Calculated properties

| crystal | space group | method | result |
|---|---|---|---|
| ordered TlBr0.75Cl0.25 | P2/c | r2SCAN+rVV10 | nearest-neighbour bond length d(Tl–Cl) 3.20 angstrom; nearest-neighbour bond length d(Tl–Br) 3.26 angstrom |
| Rh3DyB2 | P6/mmm | r2SCAN meta-GGA | nearest-neighbour bond length d(Rh–B) 2.20 angstrom; nearest-neighbour bond length d(Dy–B) 3.11 angstrom |